First-principles data

PBEsol predicts that Ge substituting for Al (site 2 of 2) in AlH3 in Pnnm (8.33% Ge) (remark: doubtful) has a net spin magnetization integrated over the cell of 0.457 μ_B and a highest spin moment of any atom of 0.082 μ_B.

r2SCAN predicts that a neutral S self-interstitial in manganese(II) sulfide (MnS) in I-4m2 (32-atom host supercell) has a net spin magnetization integrated over the cell of 0.000 μ_B and a highest spin moment of any atom of 4.188 μ_B.

PBE gives O substituting for N (site 2 of 2) in β-Si3N4 in P63/m (1 in 16) (remark: doubtful) a net spin magnetization integrated over the cell of 0.106 μ_B and a highest spin moment of any atom of 0.006 μ_B.

vdW-DF-cx predicts that the neutral Mo vacancy in WMoS2Se2 in P-6m2 (24-atom host supercell) (remark: doubtful: the moment doesn't fit the electron count, so bands are partly filled on this k-mesh) has a net spin magnetization integrated over the cell of 1.638 μ_B and a highest spin moment of any atom of 0.237 μ_B.

PBEsol gives Re incorporated on the Cr sublattice in Rb3Cr2Cl9 in P63/mmc (1 out of 4) a net spin magnetization integrated over the cell of 11 μ_B and a highest spin moment of any atom of 2.550 μ_B.

r2SCAN gives N substituting for O (next to 2 Cr and 1 Mn) in CrMnO4 in P21/m (12.5% N) a net spin magnetization integrated over the cell of 9 μ_B and a highest spin moment of any atom of 2.868 μ_B.

PBEsol predicts that the neutral Si vacancy (site 2 of 2) in GeSi3O8 in C2 (24-atom host supercell) has a net spin magnetization integrated over the cell of 4 μ_B and a highest spin moment of any atom of 0.761 μ_B.

PBEsol gives a neutral N self-interstitial in cubic gallium(III) nitride (32-atom host supercell) a net spin magnetization integrated over the cell of 1.066 μ_B and a highest spin moment of any atom of 0.293 μ_B.

PBE gives Pb incorporated on the Al sublattice (site 2 of 2) in In2AlN3 in P3m1 (1 out of 6) (remark: doubtful: the moment doesn't fit the electron count, so bands are partly filled on this k-mesh) a net spin magnetization integrated over the cell of 0.875 μ_B and a highest spin moment of any atom of 0.199 μ_B.

PBE predicts that Sr substituting for Y (4-fold site) in LaY2LuO6 in P3m1 (1 in 6) (remark: doubtful) has a net spin magnetization integrated over the cell of 0.998 μ_B.

r2SCAN0 predicts that Ga incorporated on the Zn sublattice (site 5 of 6) in Zn3SeTe2 in P3m1 (with 5.56% gallium) (remark: doubtful) has a net spin magnetization integrated over the cell of 0.500 μ_B and a highest spin moment of any atom of 0.147 μ_B.

rSCAN predicts that the neutral Nb vacancy in RbNbSe3 in Pm (30-atom host supercell) has a net spin magnetization integrated over the cell of 0.928 μ_B and a highest spin moment of any atom of 0.138 μ_B.

PBEsol gives Si incorporated on the N sublattice (site 4 of 4) in Hf3Zr3N4O6 in Cm (1 out of 8) (remark: doubtful) a net spin magnetization integrated over the cell of 0.339 μ_B and a highest spin moment of any atom of 0.042 μ_B.

PBEsol gives the neutral Mo vacancy in WMoO6 in P4mm (32-atom host supercell) (remark: doubtful: the moment doesn't fit the electron count, so bands are partly filled on this k-mesh) a net spin magnetization integrated over the cell of 0.903 μ_B and a highest spin moment of any atom of 0.130 μ_B.

LDA predicts that a neutral P vacancy (site 2 of 4) in In5P4As in Cm (30-atom cell) (remark: doubtful) has a net spin magnetization integrated over the cell of 0.000 μ_B and a highest spin moment of any atom of 0.000 μ_B.

WC gives Ag incorporated on the Mg sublattice in MgZnO2 in P-4m2 (1 out of 8) a net spin magnetization integrated over the cell of 1 μ_B and a highest spin moment of any atom of 0.308 μ_B.